Simulation summary

Within HSE06, Cu substituting for Ga, with H added, near the a-Al2O3/a-InGaZnO4 interface (1.9 Å into the amorphous InGaZnO4 from interface 1) (remark: one site in one model; its depth differs with its charge; this method missed its lab check) is found to have an isotropic HFCC (63Cu) of the atom with the largest spin population, charge state +2 of -310.7 MHz.